crystal	space group	theory	rigidity modulus [GPa]	modulus of elasticity in tension [GPa]
Zn4SeS3	Pmn21	r²SCAN+rVV10	33	87